Simulation summary

We ran HSE on Ir2CoAl4 (space group R-3m) and found that its density of states within about 0.4 eV of the Fermi energy is 0.392 states/eV per atom.

We ran GGA-PBEsol on antimony replacing sulfur (Sb<sub>S</sub>) (site 4 of 4) in monoclinic CsCrP<sub>2</sub>S<sub>7</sub> (space group C2, monoclinic) (1 in every 28 substituted) and found that its total magnetic moment per cell is 11 μB and its maximum atom-resolved spin moment is 2.663 μB.

When indium replacing germanium (In<sub>Ge</sub>) (site 1 of 3) in rhombohedral ordered Sn<sub>0.125</sub>Ge<sub>0.875</sub> (space group R3, rhombohedral) (1 in every 28 substituted) is calculated with r²SCAN, the substitutional energy is 0.25 eV.

We ran HSE on the (100) facet of LuVO<sub>3</sub> perovskite (11.1 Å thin film) and found that its computed electronic band gap is 2.49 eV.

We ran GGA-PBEsol on hexagonal NaAgF<sub>2</sub> (space group P6<sub>3</sub>/mmc, hexagonal) and found that its cell parameter a is 3.224 Å and its lattice constant c is 11.69 Å.

We ran HSE06+D3(BJ) on a free-standing 2D crystal of monoclinic Zr<sub>2</sub>TiSe<sub>3</sub>Te<sub>3</sub> (space group Cm, monoclinic) (1-layer) (remark: doubtful: it includes the strain energy of another functional's geometry) and found that its E<sub>f</sub> is -1.01 eV/atom.

We ran GGA-PBEsol on cadmium replacing copper (Cd<sub>Cu</sub>) in monoclinic Cu<sub>2</sub>CrGaO<sub>4</sub> (space group C2/m, monoclinic) (1 in every 8 substituted) and found that its total magnetic moment per cell is 0.906 μB and its maximum atom-resolved spin moment is 2.419 μB.

When Sc4SeTe5 (space group C2/m) is calculated with GGA-PBEsol (remark: doubtful: it relaxed to a cell whose proportions differ from the given one's by over 8%), the density of states within about 0.4 eV of the Fermi energy is 0.275 states/eV per atom.

We ran GGA-PBEsol on a neutral S-on-Te antisite (site 1 of 2) in Zn3STe2 (space group P63mc) (36-atom cell, from the pure elements) and found that its formation enthalpy is -0.81 eV.

We ran optB88-vdW on the (010) facet of monoclinic BaAgSbSe<sub>3</sub> (space group P2<sub>1</sub>/m, monoclinic) (6.3 Å thin film) and found that its computed minimum vertical band gap is 0.816 eV.

We ran HSE on the (11-20) surface of Ti3Pt2NiGe3 (space group P3m1) (8.2 Å film) and found that its computed minimum vertical band gap is 0.418 eV.

We ran HLE16 on monoclinic ordered Al<sub>1.5</sub>Ga<sub>2.5</sub>C<sub>3</sub> (space group Pm, monoclinic) and found that its direction-averaged hole mass m<sub>h</sub> (harmonic mean) is 0.509 mₑ and its optical transition energy (median) is 5.379 eV.

We ran HSE06+D3(BJ) on In4Se5S3 (space group Cm) and found that its electron effective mass m* is 0.21 mₑ.

We ran HSE on indium replacing yttrium (In<sub>Y</sub>) in AlB2-type YSi<sub>2</sub> (1 in every 8 substituted) and found that its substitutional energy is 3.79 eV.

When the (11-20) surface of YRh2PdGa4 (space group R-3m) (10.5 Å film) is calculated with r²SCAN, the mean nearest-neighbor separation is 2.558 Å, the geometric slab thickness excluding atomic radii is 8.826 Å and the shortest interatomic distance is 2.444 Å.

When the (010) facet of orthorhombic Ag<sub>2</sub>ZnF<sub>5</sub> (space group Cmcm, orthorhombic) (10.8 Å thin film) is calculated with HISS, the computed electronic band gap is 0.00 eV.